Calculated properties

Task: estimate the r²SCAN result for Li2Yb8O9 [P-31m].
Answer: net spin moment 0.00 μB per atom

Task: estimate the r²SCAN result for Ag2TiIn [I4/mmm].
Answer: net spin moment 0.00 μB per atom

Q: What does GGA-PBE give for hexagonal AgErGe [P6̄2m, #189] (remark: 4f moments left out)?
A: The net spin moment is 0.00 μB per atom.

Task: estimate the r²SCAN result for cubic CdEuInLi [F4̄3m, #216].
Answer: net spin moment 0.00 μB per atom

Q: What does GGA-PBE give for monoclinic AgO₅SiTa [C2/c, #15]?
A: The net spin moment is 0.00 μB per atom.

Task: estimate the r2SCAN+rVV10 result for monoclinic B₂F₂O₃Pb [C2/m, #12].
Answer: net spin moment 0.00 μB per atom

Task: estimate the GGA-PBE result for orthorhombic Sn₄Sr [Cmcm, #63].
Answer: net spin moment 0.00 μB per atom

Task: estimate the r²SCAN result for orthorhombic CaF₄Li₂ [Cmcm, #63].
Answer: net spin moment 0.00 μB per atom

Q: What does r2SCAN+U give for orthorhombic CoLi₄O₄ [Cmcm, #63]?
A: The net spin moment is 0.00 μB per atom.

Task: estimate the GGA-PBEsol result for rhombohedral LaO₃V [R3̄c, #167].
Answer: net spin moment 0.00 μB per atom

Task: estimate the GGA-PBE result for monoclinic C₂MnO₅ [C2, #5].
Answer: net spin moment 0.00 μB per atom

Q: What does r2SCANh give for hexagonal Na₂O₂ [P6̄2m, #189]?
A: The net spin moment is 0.00 μB per atom.